amorphous phase of Si<sub>4</sub>O<sub>5</sub>N<sub>2</sub>, reaction Si-N + H2O → Si-OH + H-N of one molecule with one Si-N bond, at one 1.84 Å bond picked for a low transition state and for a low product, with the attacked Si bonded to 3 O and 1 N, and the leaving N to 3 Si at angles of 110° and 142° to the bond by PBE0-D3(BJ) on r2SCAN+rVV10 geometries (remark: barely checked against measurements; a learned potential made the glass; probably about 0.2 eV too low, to judge by coupled cluster on molecules) => ΔE‡ (relative to the separated gas molecule and glass) 0.09 eV, energy barrier relative to the most stable pre-reaction complex at the bond 0.29 eV